When FeCo₂NiN [P4/mmm, tetragonal] (keeping the FeCo₂PdN lattice) is calculated with TM, the electronic DOS in a window of about ±0.2 eV centered on the Fermi energy is 0.725 states/eV per atom, the spin polarization ratio near the Fermi energy is -66.68 % and the maximum site-projected spin moment is 2.683 μB.
We ran DFT (LDA) on Zr₅V [C2/m, monoclinic] and found that its electronic DOS in a window of about ±0.2 eV centered on the Fermi energy is 1.431 states/eV per atom.
When Hf₃Ni₂Cu [P4/mmm, tetragonal] is calculated with DFT-HSE06, the electronic DOS in a window of about ±0.2 eV centered on the Fermi energy is 0.693 states/eV per atom, the Hill-averaged shear modulus G_H is 43.76 GPa, the Hill Young's modulus E_H is 119.4 GPa, the c11 is 216.8 GPa, the c12 is 115.6 GPa and the c13 is 111.4 GPa.
We ran rVV10 on PdGeTe₄ [P2/m, monoclinic] (remark: doubtful: it relaxed to a cell whose proportions differ from the given one's by over 8%) and found that its electronic DOS in a window of about ±0.2 eV centered on the Fermi energy is 0.544 states/eV per atom.
When CrRh₄ [I4/m, tetragonal] (+0.5% [100] uniaxial strain) is calculated with rev-vdW-DF2, the electronic DOS in a window of about ±0.2 eV centered on the Fermi energy is 1.136 states/eV per atom, the spin polarization ratio near the Fermi energy is 17.40 % and the maximum site-projected spin moment is 1.915 μB.
We ran DFT-r2SCAN on Pt₇Sb [Fm-3m, cubic] and found that its electronic DOS in a window of about ±0.2 eV centered on the Fermi energy is 1.044 states/eV per atom.
When CrRh₂ [Immm, orthorhombic] (keeping the MoRh₂ lattice) is calculated with r²SCAN+rVV10 (remark: doubtful), the electronic DOS in a window of about ±0.2 eV centered on the Fermi energy is 1.013 states/eV per atom, the average v_F is 3.699 10⁵ m/s, the spin polarization ratio near the Fermi energy is 21.43 % and the maximum site-projected spin moment is 3.115 μB.
We ran optB88-vdW on WMnFeAl [F-43m, cubic] ((001)-plane biaxial strain: +1%) and found that its electronic DOS in a window of about ±0.2 eV centered on the Fermi energy is 0.221 states/eV per atom, its average v_F is 2.150 10⁵ m/s, its strain energy is 3.585 meV atom⁻¹ and its average in-plane stress (tensile positive) is 4.571 GPa.
We ran r²SCAN+rVV10 on Sn₃S₅Se [P3m1, trigonal] (keeping the V₃S₅Se lattice) and found that its electronic DOS in a window of about ±0.2 eV centered on the Fermi energy is 0.279 states/eV per atom.
We ran DFT-HSE06 on Ca2ZnSi [Amm2] and found that its electronic DOS in a window of about ±0.2 eV centered on the Fermi energy is 0.359 states/eV per atom and its average v_F is 4.791 10⁵ m/s.
We ran DFT-r2SCAN on ordered Zr₀.₅Ti₀.₅As [P-3m1, trigonal] and found that its electronic DOS in a window of about ±0.2 eV centered on the Fermi energy is 0.683 states/eV per atom.
We ran DFT-r2SCAN on Ni₃Zn [Pm-3m, cubic] (keeping the Ni₃Al lattice) and found that its electronic DOS in a window of about ±0.2 eV centered on the Fermi energy is 0.667 states/eV per atom, its average v_F is 3.456 10⁵ m/s, its spin polarization ratio near the Fermi energy is -59.12 % and its maximum site-projected spin moment is 0.522 μB.
We ran DFT-HSE06 on ε1-Cu₃Ge [Pmmn, orthorhombic] and found that its electronic DOS in a window of about ±0.2 eV centered on the Fermi energy is 0.204 states/eV per atom.
We ran vdW-DF3-opt1 on LaPt₂Au [P4/mmm, tetragonal] and found that its electronic DOS in a window of about ±0.2 eV centered on the Fermi energy is 0.346 states/eV per atom and its average v_F is 3.926 10⁵ m/s.
When Nb₂Ga [P-62m, hexagonal] is calculated with r²SCAN-L, the electronic DOS in a window of about ±0.2 eV centered on the Fermi energy is 0.641 states/eV per atom.
We ran DFT-HSE06 on AgAu2Al [Cm] and found that its electronic DOS in a window of about ±0.2 eV centered on the Fermi energy is 0.186 states/eV per atom and its average v_F is 11.39 10⁵ m/s.